First-principles data

Formula	Space group	Method	Result
olivine-type LiScSiO₄	-	Boltzmann equation in r2SCAN	share of the lattice thermal conductivity that is tunnelling between modes at 300 K by the Boltzmann equation in r2SCAN 13.01 %; ratio of the best direction's lattice thermal conductivity to the worst's at 300 K by the Boltzmann equation in r2SCAN 1.37; lattice thermal conductivity in its worst direction at 300 K by the Boltzmann equation in r2SCAN 3.99 W/(m K); mean width of the phonons, as a share of their frequency, at 300 K by the Boltzmann equation in r2SCAN 3.49 %; mean lattice thermal conductivity at 300 K by the Boltzmann equation in r2SCAN 4.80 W/(m K); mean lattice thermal conductivity in r2SCAN at 300 K in grains of 20 nm 2.53 W/(m K)
yttrium sesquitelluride (Y₂Te₃)	Fddd, No. 70	Boltzmann equation in r2SCAN	share of the lattice thermal conductivity that is tunnelling between modes at 300 K by the Boltzmann equation in r2SCAN 6.00 %; ratio of the lattice thermal conductivity in r2SCAN at 300 K in the best direction to that in the worst 1.1; lattice thermal conductivity in r2SCAN at 300 K in the worst direction 2.54 W/(m K); mean width of the phonons, as a share of their frequency, in r2SCAN at 300 K 1.1 %; mean lattice thermal conductivity at 300 K by the Boltzmann equation in r2SCAN 2.64 W/(m K)